Calculated properties

| Crystal | Space group | System | Theory | Remark | W 4f core-level shift with respect to W_In in the +3 charge state [eV] | Initial-state contribution to the W 4f core-level shift relative to substitutional W on the In site in charge state +3 [eV] | Final-state relaxation contribution to the W 4f BE shift (reference: W on the In sublattice at charge +3) [eV] |
|---|---|---|---|---|---|---|---|
| bixbyite In₂O₃ | Ia3̄ | Al_In-W_In associate, charge +3, on the In site with 6 O at 2.13 to 2.23 Å, atom: W with 6 O at 1.85 to 2.11 Å, part of the defect | r2SCAN ΔSCF | such values missed their lab check, which had only other elements | -0.13 | -0.14 | 0.01 |